Calculated properties

Mg3Sb (Pm-3m), 121Sb Mössbauer spectrum; DFT (r2SCAN); Sb isomer shift δ (vs. InSb): -0.05 mm/s; Sb Mössbauer quadrupole coupling constant e²qQ: 0.00 mm/s
Sn4SbAs5 (I4/mmm), 121Sb Mössbauer parameters; DFT (r2SCAN); Sb isomer shift δ (vs. InSb): -3.67 mm/s; Sb Mössbauer quadrupole coupling constant e²qQ: -1.49 mm/s; principal EFG component Vzz at the Sb site: 3.41 ×10²¹ V/m²; antimony electric field gradient (EFG) asymmetry parameter: 0.00
Y5RuSb2 (Pnma), 121Sb Mössbauer parameters; r2SCAN+rVV10; Sb isomer shift δ (vs. InSb): 1.75 mm/s; Sb Mössbauer quadrupole coupling constant e²qQ: 1.78 mm/s; principal EFG component Vzz at the Sb site: 4.07 ×10²¹ V/m²; antimony electric field gradient (EFG) asymmetry parameter: 1
Ba2AlSbS5 (Pnma), 121Sb Mössbauer parameters; r2SCAN+rVV10; Sb isomer shift δ (vs. InSb): -5.48 mm/s; Sb Mössbauer quadrupole coupling constant e²qQ: 10.81 mm/s; principal EFG component Vzz at the Sb site: -24.7 ×10²¹ V/m²; antimony electric field gradient (EFG) asymmetry parameter: 0.44
Fe4Pd15Sb (P4/mmm), 121Sb Mössbauer parameters; DFT (r2SCAN); Sb isomer shift δ (vs. InSb): 0.62 mm/s; Sb Mössbauer quadrupole coupling constant e²qQ: -1.28 mm/s; principal EFG component Vzz at the Sb site: 2.92 ×10²¹ V/m²; antimony electric field gradient (EFG) asymmetry parameter: 0.00
rock-salt SnSb (Fm-3m), 121Sb Mössbauer spectrum; r2SCAN+rVV10; Sb isomer shift δ (vs. InSb): -1.33 mm/s; Sb Mössbauer quadrupole coupling constant e²qQ: 0.00 mm/s
Cd2MnSbO6 (C2/m), 121Sb Mössbauer spectrum; DFT (r2SCAN); Sb isomer shift δ (vs. InSb): 7.78 mm/s; Sb Mössbauer quadrupole coupling constant e²qQ: 5.25 mm/s; principal EFG component Vzz at the Sb site: -12.0 ×10²¹ V/m²; antimony electric field gradient (EFG) asymmetry parameter: 0.05
LaRh2SbAs (P4/nmm), 121Sb Mössbauer parameters; DFT (r2SCAN); Sb isomer shift δ (vs. InSb): 2.04 mm/s; Sb Mössbauer quadrupole coupling constant e²qQ: 0.51 mm/s; principal EFG component Vzz at the Sb site: -1.17 ×10²¹ V/m²; antimony electric field gradient (EFG) asymmetry parameter: 0.00
TlSbBr6 (C2/c), 121Sb Mössbauer spectrum; r2SCAN+rVV10; Sb isomer shift δ (vs. InSb): 2.55 mm/s; Sb Mössbauer quadrupole coupling constant e²qQ: 0.91 mm/s; principal EFG component Vzz at the Sb site: -2.08 ×10²¹ V/m²; antimony electric field gradient (EFG) asymmetry parameter: 0.67
CoRhSb2 (P-3m1), 121Sb Mössbauer spectrum; DFT (r2SCAN); Sb isomer shift δ (vs. InSb): 1.20 mm/s; Sb Mössbauer quadrupole coupling constant e²qQ: -3.87 mm/s; principal EFG component Vzz at the Sb site: 8.82 ×10²¹ V/m²; antimony electric field gradient (EFG) asymmetry parameter: 0.02
Ag7Au3Sb (P3m1), 121Sb Mössbauer parameters; DFT (r2SCAN); Sb isomer shift δ (vs. InSb): -1.14 mm/s; Sb Mössbauer quadrupole coupling constant e²qQ: -2.19 mm/s; principal EFG component Vzz at the Sb site: 4.99 ×10²¹ V/m²; antimony electric field gradient (EFG) asymmetry parameter: 0.00
Pt6CuSb (P4/mmm), 121Sb Mössbauer parameters; DFT (r2SCAN); Sb isomer shift δ (vs. InSb): -0.30 mm/s; Sb Mössbauer quadrupole coupling constant e²qQ: -1.52 mm/s; principal EFG component Vzz at the Sb site: 3.47 ×10²¹ V/m²; antimony electric field gradient (EFG) asymmetry parameter: 0.00
LiZrSbS4 (Imma), 121Sb Mössbauer spectrum; DFT (r2SCAN); Sb isomer shift δ (vs. InSb): -8.15 mm/s; Sb Mössbauer quadrupole coupling constant e²qQ: -1.46 mm/s; principal EFG component Vzz at the Sb site: 3.33 ×10²¹ V/m²; antimony electric field gradient (EFG) asymmetry parameter: 0.95
Ti5GaSb3 (P6_3/mcm), 121Sb Mössbauer parameters; DFT (r2SCAN); Sb isomer shift δ (vs. InSb): 1.88 mm/s; Sb Mössbauer quadrupole coupling constant e²qQ: 3.50 mm/s; principal EFG component Vzz at the Sb site: -7.99 ×10²¹ V/m²; antimony electric field gradient (EFG) asymmetry parameter: 0.62
YCu2Sb2O4S2 (I4/mmm), 121Sb Mössbauer parameters; r2SCAN+rVV10; Sb isomer shift δ (vs. InSb): -5.89 mm/s; Sb Mössbauer quadrupole coupling constant e²qQ: 8.01 mm/s; principal EFG component Vzz at the Sb site: -18.3 ×10²¹ V/m²; antimony electric field gradient (EFG) asymmetry parameter: 0.00
ZrPd7Sb2 (I4/mmm), 121Sb Mössbauer spectrum; DFT (r2SCAN); Sb isomer shift δ (vs. InSb): 1.28 mm/s; Sb Mössbauer quadrupole coupling constant e²qQ: 2.33 mm/s; principal EFG component Vzz at the Sb site: -5.31 ×10²¹ V/m²; antimony electric field gradient (EFG) asymmetry parameter: 0.00
Hf6PtSb2 (P-62m), 121Sb Mössbauer parameters; DFT (r2SCAN); Sb isomer shift δ (vs. InSb): 2.41 mm/s; Sb Mössbauer quadrupole coupling constant e²qQ: 0.38 mm/s; principal EFG component Vzz at the Sb site: -0.86 ×10²¹ V/m²; antimony electric field gradient (EFG) asymmetry parameter: 0.00
Zr2RuPdSb2 (I-42d), 121Sb Mössbauer parameters; DFT (r2SCAN); Sb isomer shift δ (vs. InSb): 2.40 mm/s; Sb Mössbauer quadrupole coupling constant e²qQ: 2.39 mm/s; principal EFG component Vzz at the Sb site: -5.46 ×10²¹ V/m²; antimony electric field gradient (EFG) asymmetry parameter: 0.80
Rb4TlSbCl12 (P4/mmm), 121Sb Mössbauer parameters; r2SCAN+rVV10; Sb isomer shift δ (vs. InSb): 4.53 mm/s; Sb Mössbauer quadrupole coupling constant e²qQ: 0.39 mm/s; principal EFG component Vzz at the Sb site: -0.89 ×10²¹ V/m²; antimony electric field gradient (EFG) asymmetry parameter: 0.00
TiSb3S8 (R-3m), 121Sb Mössbauer parameters; r2SCAN+rVV10; Sb isomer shift δ (vs. InSb): -2.61 mm/s; Sb Mössbauer quadrupole coupling constant e²qQ: 1.04 mm/s; principal EFG component Vzz at the Sb site: -2.36 ×10²¹ V/m²; antimony electric field gradient (EFG) asymmetry parameter: 0.61
InSbS3 (C2/m), 121Sb Mössbauer parameters; r2SCAN+rVV10; Sb isomer shift δ (vs. InSb): -6.77 mm/s; Sb Mössbauer quadrupole coupling constant e²qQ: 5.23 mm/s; principal EFG component Vzz at the Sb site: -11.9 ×10²¹ V/m²; antimony electric field gradient (EFG) asymmetry parameter: 0.06
CdSnSbAs (R3m), 121Sb Mössbauer parameters; r2SCAN+rVV10; Sb isomer shift δ (vs. InSb): -0.90 mm/s; Sb Mössbauer quadrupole coupling constant e²qQ: 6.94 mm/s; principal EFG component Vzz at the Sb site: -15.8 ×10²¹ V/m²; antimony electric field gradient (EFG) asymmetry parameter: 0.00
LaTiSbO6 (Pna2_1), 121Sb Mössbauer parameters; DFT (r2SCAN); Sb isomer shift δ (vs. InSb): 8.36 mm/s; Sb Mössbauer quadrupole coupling constant e²qQ: 1.10 mm/s; principal EFG component Vzz at the Sb site: -2.50 ×10²¹ V/m²; antimony electric field gradient (EFG) asymmetry parameter: 0.88
MgAg14Sb (Amm2), 121Sb Mössbauer parameters; DFT (r2SCAN); Sb isomer shift δ (vs. InSb): -1.29 mm/s; Sb Mössbauer quadrupole coupling constant e²qQ: 4.62 mm/s; principal EFG component Vzz at the Sb site: -10.5 ×10²¹ V/m²; antimony electric field gradient (EFG) asymmetry parameter: 0.32
Sn3Sb2Se6 (P-3), 121Sb Mössbauer parameters; r2SCAN+rVV10; Sb isomer shift δ (vs. InSb): -4.66 mm/s; Sb Mössbauer quadrupole coupling constant e²qQ: 7.96 mm/s; principal EFG component Vzz at the Sb site: -18.2 ×10²¹ V/m²; antimony electric field gradient (EFG) asymmetry parameter: 0.00
Pt2SnSb (Pmma), 121Sb Mössbauer parameters; DFT (r2SCAN); Sb isomer shift δ (vs. InSb): -0.08 mm/s; Sb Mössbauer quadrupole coupling constant e²qQ: 0.36 mm/s; principal EFG component Vzz at the Sb site: -0.83 ×10²¹ V/m²; antimony electric field gradient (EFG) asymmetry parameter: 0.52
Ba3BiSb (P21/c), 121Sb Mössbauer spectrum; r2SCAN+rVV10; Sb isomer shift δ (vs. InSb): 0.98 mm/s; Sb Mössbauer quadrupole coupling constant e²qQ: -3.08 mm/s; principal EFG component Vzz at the Sb site: 7.03 ×10²¹ V/m²; antimony electric field gradient (EFG) asymmetry parameter: 0.36
Mg6Sb2PN (Fm-3m), 121Sb Mössbauer parameters; DFT (r2SCAN); Sb isomer shift δ (vs. InSb): 0.99 mm/s; Sb Mössbauer quadrupole coupling constant e²qQ: 0.00 mm/s
Pd2RhSb (P4/mmm), 121Sb Mössbauer parameters; DFT (r2SCAN); Sb isomer shift δ (vs. InSb): 1.08 mm/s; Sb Mössbauer quadrupole coupling constant e²qQ: -3.12 mm/s; principal EFG component Vzz at the Sb site: 7.12 ×10²¹ V/m²; antimony electric field gradient (EFG) asymmetry parameter: 0.00
C5H14Cl4N3Sb (P-1), 121Sb Mössbauer parameters; r2SCAN+rVV10; Sb isomer shift δ (vs. InSb): -7.93 mm/s; Sb Mössbauer quadrupole coupling constant e²qQ: 7.66 mm/s; principal EFG component Vzz at the Sb site: -17.5 ×10²¹ V/m²; antimony electric field gradient (EFG) asymmetry parameter: 0.12
NaSbH2Cl8 (C2/m), 121Sb Mössbauer spectrum; r2SCAN+rVV10; Sb isomer shift δ (vs. InSb): 4.72 mm/s; Sb Mössbauer quadrupole coupling constant e²qQ: 1.76 mm/s; principal EFG component Vzz at the Sb site: -4.01 ×10²¹ V/m²; antimony electric field gradient (EFG) asymmetry parameter: 0.04
Ba6SbTe2I3 (C2/m), 121Sb Mössbauer parameters; r2SCAN+rVV10; Sb isomer shift δ (vs. InSb): 1.14 mm/s; Sb Mössbauer quadrupole coupling constant e²qQ: -1.36 mm/s; principal EFG component Vzz at the Sb site: 3.10 ×10²¹ V/m²; antimony electric field gradient (EFG) asymmetry parameter: 0.07